Compound & Space group & System & Functional & Remark & Surface energy σ [J m⁻²] \\
\hline
(010) TaPdO4 surface & Cmmm, orthorhombic & - & r²SCAN & - & 0.33 \\
(10-1) Zr11YN16 surface & Pm, monoclinic & - & r²SCAN & - & 1.75 \\
(10-1) Ag5Hg2In5S12O48 surface & P2, monoclinic & - & r²SCAN & - & 0.38 \\
(0001) Sn3Hf6C4 surface & P-6m2, hexagonal & - & r²SCAN & - & 0.72 \\
Ca23HfSn4O32 & Amm2 & (211) surface & r²SCAN & perhaps lowered by a distortion & 1.01 \\
GeSi3 & R-3m & (01-15) surface & r2SCAN+rVV10 & - & 1.48 \\
(102) Sn6Cu3Ir8Zr7Sc3Li4Sb4 surface & Pm, monoclinic & - & r²SCAN & may be polar & 1.60 \\
Pt3BiSb2 & Cmcm & (130) surface & PBEsol & - & 0.75 \\